Simulation summary

## CaTiO3 (P4mm)
GW (G₀W₀@PBE) results
calculated bandgap energy: 3.99 eV
measured: CaTiO3 (Pnma): band gap = 3.49 eV

## B2 TiRu (Pm-3m)
optB88-vdW results
incompressibility: 219 GPa

## CdHgSeTe (R3m), -1% uniaxial strain along [0001]
LDA results
cell volume per atom: 30.6 Å^3/atom

## ScInN2 (Imma)
PBEsol results
calculated bandgap energy: 0.72 eV

## HfZrSnO6 (P3m1), at 5 GPa
PBE results
average electron effective mass: 0.72 m₀

## LiNb2O5 (Cmcm), at the lattice parameters of LiV2O5
LDA results
mean nearest-neighbour distance: 1.873 Å
average distance from the Nb site to its first coordination shell: 1.818 Å

## Sc2Ge2Se5 (P-3m1)
LDA results
remark: without LO-TO splitting
highest optical phonon frequency at Γ: 287 1/cm

## Ir2Pd (I4/mmm)
PBE results
lowest q = 0 optical phonon frequency ν_opt (minus sign if imaginary): 118.5 1/cm

## Zr2V2GeSi (P4mm)
PBEsol results
density of states N(E) averaged over approximately E_F ± 0.2 eV: 0.476 states/eV per atom

## Pb2STe (Pmm2), ε_biax = -3% in the (100) plane
PBE results
average electron effective mass: 0.19 m₀

## HfZrCSe (R3m), ε_biax = +2.4% in the (0001) plane
WC results
remark: doubtful: the smearing may have much effect on the result
total density of states (TDOS) at E_F: 0.220 states/eV per atom

## Sn5S7Se3 (P3m1)
PBE+D3(BJ) results
harmonic mean of the directional hole effective masses: 0.567 m₀